formula, symmetry, system, theory, work function [eV]
N5Zr4 (101), C2/m, Zr termination above Zr and 5 N, r2SCAN, 2.9
Ge3LaRu (001), I4mm, 2 Ge termination above Ru, r2SCAN, 4.2